[r2SCAN] BaNbO6V (P3, #143), (10-10) face, top layer a half layer of BaO2, then V, from the bulk band edges: electron affinity (EA) = 3.5 eV
[HSE06] wurtzite SeZn (P63mc, #186), (10-10) face, top layer SeZn, then SeZn, from the bulk band edges: electron affinity (EA) = 3.8 eV; vs expt.: SeZn (F-43m): electron affinity = 4.09 eV (300 K)
[HSE06] double perovskite Ba2BiO6Y, (1 1 1) face, top layer a half layer of Bi, then BaO3, from the bulk band edges: electron affinity (EA) = 1.5 eV
[r2SCAN] Ca2O4Si (P21/c, #14), (0 1 0) face, top layer Ca, then O, O, Ca and O, from the bulk band edges: electron affinity (EA) = -0.4 eV
[HSE06] O8SnSr6 (Fm-3m, #225), (1 0 0) face, top layer Sr2SnO4, then O, from the bulk band edges: electron affinity (EA) = 1.3 eV
[HSE06] LaCrO4 (P21/c), (011) surface, ending in O over O and LaCr, from the bulk band edges: electron affinity (EA) = 4.3 eV
[r2SCAN] Mg2Sb2Zn (P3m1, #156), (01-11) face, top layer Sb, then Mg, from the bulk band edges: electron affinity (EA) = 4.4 eV
[HSE06] B2S2O9 (C2), (001) surface, ending in O over SO, from the bulk band edges: electron affinity (EA) = 1.7 eV